DFT results

At the hybrid DFT (HSE06) level, LaYV2O8 (#119) (temperature: 50) shows a lattice thermal conductivity in its best direction at 50 K by the Boltzmann equation in HSE06 of 89.50 W/(m K), a mean lattice thermal conductivity with one isotope of each element at 50 K by the Boltzmann equation in HSE06 of 77.12 W/(m K), a share of the heat-carrying phonons' scattering that is by four-phonon collisions at 50 K by the Boltzmann equation in HSE06 of 0.8 %, a free path beyond which half of the heat is carried at 50 K by the Boltzmann equation in HSE06 of 728.2 nm, a lattice thermal conductivity along a at 50 K by the Boltzmann equation in HSE06 of 70.80 W/(m K) and a lattice thermal conductivity along b at 50 K by the Boltzmann equation in HSE06 of 70.80 W/(m K).